Q: What does r²SCAN+rVV10 give for an otherwise bare amorphous HfO2 slab carrying 7.5 adsorbed HF per nm² (surface unit cell of 1.20 nm²) (remark: a rebuilt layer, which a real surface needn't reach; one patch of a glass that a learned potential made)?
A: The Q_Bader (mean) of added H bound to 1 O is 0.64 e and the mean length of the H-O bonds formed by added H with O coordination number 1 is 0.976 angstrom.

Q: What does r²SCAN+rVV10 give for a rearranged form of amorphous SiO2 with OH, after adsorbing 5.5 HF per nm² (1.45 nm² cell) (remark: a rebuilt layer, which a real surface needn't reach; one patch of a glass that a learned potential made)?
A: The Q_Bader (mean) of added F bound to 1 Si is -0.86 e and the mean length of the F-Si bonds formed by added F with Si coordination number 1 is 1.598 angstrom.

Task: estimate the r²SCAN+rVV10 result for O-adsorbed Al(110) (θ = 4.4 O/nm², initially adsorbate-free surface) (surface unit cell of 0.90 nm²) (remark: a rebuilt layer, which a real surface needn't reach).
Answer: Q_Bader (mean) of added O bound to 3 Al -1.78 e and mean length of the O-Al bonds formed by added O with Al coordination number 3 1.842 angstrom

Q: What does r²SCAN+rVV10 give for initially bare bixbyite In2O3(111), after replacing 0.6 O per nm² by 2 F each (1.78 nm² cell)?
A: The Q_Bader (mean) of added F bound to 2 In is -0.79 e and the mean length of the F-In bonds formed by added F with In coordination number 2 is 2.249 angstrom.

Q: What does r²SCAN+rVV10 give for a reconstruction of the clean β-phase Ga2O3 (010) face, with 5.1 O removed per nm² and 2 Cl put in place of each (surface unit cell of 1.37 nm²) (remark: a rebuilt layer, which a real surface needn't reach)?
A: The Q_Bader (mean) of added Cl bound to 1 Ga is -0.58 e and the mean length of the Cl-Ga bonds formed by added Cl with Ga coordination number 1 is 2.148 angstrom.

Q: What does r²SCAN+rVV10 give for Cl-adsorbed Ag(111) (θ = 4.6 Cl/nm², initially adsorbate-free surface) (surface unit cell of 0.86 nm²)?
A: The mean Bader charge (added Cl bonded to 3 Ag, in an hcp hollow) is -0.52 e and the mean Cl-Ag bond length (added Cl bonded to 3 Ag, in an hcp hollow) is 2.609 Å.

Task: estimate the r²SCAN+rVV10 result for initially clean MgO(100) with 0.7 nm⁻² of O replaced, each by 2 F (surface unit cell of 1.41 nm²).
Answer: Q_Bader (mean) of added F bound to 2 Mg -0.91 e and mean length of the F-Mg bonds formed by added F with Mg coordination number 2 2.042 angstrom

Task: estimate the r²SCAN+rVV10 result for an otherwise bare amorphous InGaZnO4 slab carrying 6.0 adsorbed HCl per nm² (surface unit cell of 1.16 nm²) (remark: a rebuilt layer, which a real surface needn't reach; one patch of a glass that a learned potential made).
Answer: mean Bader charge (added Cl bonded to 1 Ga and 1 Zn) -0.62 e, mean Cl-Zn bond length (added Cl bonded to 1 Ga and 1 Zn) 2.272 Å and mean Cl-Ga bond length (added Cl bonded to 1 Ga and 1 Zn) 2.492 Å

Q: What does r²SCAN+rVV10 give for GaN(0001) (initially 0.75 ML OH + 0.25 ML H2O filling the Ga top sites) with 2.9 Br atoms per nm² in place of OH (surface unit cell of 1.05 nm²) (remark: a rebuilt layer, which a real surface needn't reach; the polar slab has an unscreened field; the starting surface has a lower form)?
A: The Q_Bader (mean) of added Br bound to 1 Ga is -0.55 e and the mean length of the Br-Ga bonds formed by added Br with Ga coordination number 1 is 2.325 angstrom.

Task: estimate the r²SCAN+rVV10 result for AlN(10-10), with one OH on each top Al and one H on each top N, after replacing 4.3 OH per nm² by Cl (surface unit cell of 0.93 nm²) (remark: the starting surface has a lower form).
Answer: Q_Bader (mean) of added Cl bound to 1 Al -0.83 e and mean length of the Cl-Al bonds formed by added Cl with Al coordination number 1 2.131 angstrom

Q: What does r²SCAN+rVV10 give for Br-covered Si(100) at 1.7 Br atoms/nm², starting from the clean p(2×2) buckled-dimer surface (surface unit cell of 1.18 nm²)?
A: The Q_Bader (mean) of added Br bound to 1 Si is -0.69 e and the mean length of the Br-Si bonds formed by added Br with Si coordination number 1 is 2.238 angstrom.

Q: What does r²SCAN+rVV10 give for Cl-terminated Si0.5Ge0.5(100)-(2×1) (one Cl per dimer atom) after adsorption of 19.6 O atoms/nm² (surface unit cell of 1.23 nm²) (remark: a rebuilt layer, which a real surface needn't reach; one random arrangement of the alloy)?
A: The Q_Bader (mean) of added O bound to 2 Si is -1.69 e and the mean length of the O-Si bonds formed by added O with Si coordination number 2 is 1.620 angstrom.